DFT results

Q: What does r²SCAN+D3(BJ) give for monoclinic Bi3Tl2Pt4I3 (Cm, No. 8)?
A: The formation energy from the elements is -0.34 eV/atom.

Task: estimate the LDA result for a 2D sheet of In2Sb2TeSe5 (remark: doubtful: it includes the strain energy of another functional's geometry).
Answer: formation energy from the elements -0.25 eV/atom

Q: What does LDA give for WMoS2Te2 (Cm) (remark: doubtful: it includes the strain energy of another functional's geometry)?
A: The formation energy from the elements is -0.60 eV/atom.

Q: What does vdW-DF2 give for Li9Bi2Sb (Immm)?
A: The formation energy from the elements is -0.57 eV/atom.